According to transition-state theory on ωB97M-V//r2SCAN+rVV10, butanal adsorbed on methylated amorphous SiO2 (a model of SiOCH), with 2.8 Si-CH3 and 1.4 OH per nm² (1.45 nm² cell, gas at 10 Pa) (remark: not checked against measurements; one patch of a glass that a learned potential made; the slab may have a lower form) has a log10 of the equilibrium fractional coverage by the intact molecule, ignoring reactions (250 °C) of -5.7.
According to transition-state theory on rev-vdW-DF2//r2SCAN+rVV10, (cyclopentadienyl)tris(dimethylamido)hafnium adsorbed on a full inhibitor layer of trichloro(propyl)silane (bound by Si(nPr)Cl3 + H* → SiC3H7Cl2* + HCl; 2.6 per nm²) on NH2/NH-terminated amorphous Si3N4 (4.3 NH2/nm², 4.3 NH/nm²) (1.16 nm² surface unit cell, gas-phase pressure of 10 Pa) (remark: not checked against measurements; one patch of a glass that a learned potential made; the slab has a lower form; with estimated vibrations) has a log10 of the equilibrium fractional coverage by the intact molecule, ignoring reactions (250 °C) of -9.5.